DFT results

When C at the O position neighboring C at the O position (CO–CO) in monoclinic zirconia (charge -1, spin 1/2, on the O site with 4 Zr at a mean 2.21 Å and the O site with 3 Zr at a mean 2.09 Å, about C1 symmetry, nucleus: Zr with 6 O at 2.03 to 2.51 Å and 1 C at 2.26 Å, 2.26 Å from the atom with the most spin) is calculated with HSE06 hybrid DFT (remark: hardly checked against measurements for such a metal; this charge is never the stable one; much of the isotropic part may be the PAW potential's error; the isotropic part is numerically unsure by about 3 MHz; the orbital term is left out, and may be large; the isotropic part lacks core polarization), the isotropic ⁹¹Zr hyperfine coupling a is 26.1 MHz. When La at the Hf position neighboring Al at the Zr position (LaHf–AlZr) in ordered Hf₀.₅Zr₀.₅O₂ in #7 (polar orthorhombic phase, Hf and Zr in alternate (001) planes, charge -1, spin 1/2, about C1 symmetry, nucleus: Zr with 7 O at 2.02 to 2.36 Å, 3.66 Å from the atom with the most spin) is calculated with PBEsol on HSE06 geometries (remark: this charge is never the stable one; the isotropic part is numerically unsure by about 3 MHz; the isotropic part lacks core polarization), the isotropic ⁹¹Zr hyperfine coupling a is 2.72 MHz.